{"formula": "a layer of atomic H on the Al-terminated γ-TiAl(110) surface", "case": "indices of the four-atom cell, 10.2 H atoms/nm²", "xc": "r2SCAN+rVV10 on rescaled rev-vdW-DF2 geometries", "remark": "the same calculation in rev-vdW-DF2 missed its lab check on pure metals; the slab may have a lower magnetic state", "ΔE_ads per H atom referenced to ½ H2(g), exothermic negative [eV]": -0.44}